SnGe2SeTe2 (Cm) by LDA (remark: doubtful: the gap is so narrow that the bands may be inverted) -> hole effective mass (harmonic mean over directions) 0.160 m0
zinc-blende ZnTe, Re substitutional on Zn, 1 in 16 by GGA-PBEsol -> ΔE_sub 4.73 eV
InGaO3 II, Cr substitutional on Ga, 1 in 6 by HSE (remark: doubtful) -> computed max. energy gap near EF 1.451 eV, computed energy gap between occupied and unoccupied states 1.451 eV [experiment: undoped InGaO3 (β-Ga2O3 type, C2/m): band gap = 3.3 eV (approximate)]
W4Mn (#87) by HSE -> DOS near EF (about ±0.2 eV) 0.507 states/eV per atom, spin polarization near the Fermi level 6.85 %, largest single-site spin moment (m_max) 3.623 μB
FeCoAl2 (#123), neutral Al-site vacancy, under +2.25% of biaxial strain in the (001) plane, 32-atom cell, from the pure elements by GGA-PBEsol -> E_form 3.58 eV
Sr4GeSeI2 (#10) by HSE -> computed max. energy gap near EF 0.648 eV, computed energy gap between occupied and unoccupied states 0.648 eV
Mg3ZnO4 (#44) by r²SCAN -> computed max. energy gap near EF 2.776 eV, computed energy gap between occupied and unoccupied states 2.776 eV
CdZnSe2 (C2) by r²SCAN -> a 5.881 Å, cell length b 17.78 Å, lattice parameter c 5.883 Å
YTaN2O (110) (#26), 6.3 Å film by r²SCAN -> ionization energy 6.26 eV
AgBi2F8 (C2/m) by GGA-PBEsol -> formation energy from the elements -2.02 eV per atom
MgLa14Bi (P4/mmm), neutral Bi-on-La antisite (site 4 of 5), 32-atom cell by GGA-PBEsol -> DOS near EF (about ±0.4 eV) 1.350 states/eV per atom
Ir3Ni (110) (#47), 4.4 Å film by HSE -> vacuum work function 5.40 eV